r2SCAN with HSE06 band edges predicts that NiSi on GaSb(001) (remark: this method failed a lab check: a barrier's change between two contacts on one III–V crystal; this method failed a lab check: a barrier's change between two nitrides or other such compounds on Si or Ge) has an electron barrier of 0.46 eV and a hole barrier of 0.08 eV.